Calculations on a two-dimensional structure of MoS2 (at the lattice parameters of MoSe2) with PBE0@PBE yield a theoretical band gap of 2.10 eV. With r2SCAN meta-GGA, we obtain for InCuGa2O4 (P-6m2, No. 187) (remark: doubtful: it includes the strain energy of another functional's geometry) a formation energy of -1.60 eV/atom.